Compound  Symmetry  System  Method  Result
Ca2LaScCu2Se6  Pm  1 + 1 superlattice  HSE  mean interatomic distance between scandium and its 6 nearest neighbouring atoms 2.759 angstrom; mean interatomic distance between lanthanum and its 6 nearest neighbouring atoms 2.956 angstrom
ScInTeSe  Pm  2 + 2 superlattice  r²SCAN  mean interatomic distance between scandium and its 6 nearest neighbouring atoms 2.847 angstrom; mean interatomic distance between indium and its 6 nearest neighbouring atoms 3.392 angstrom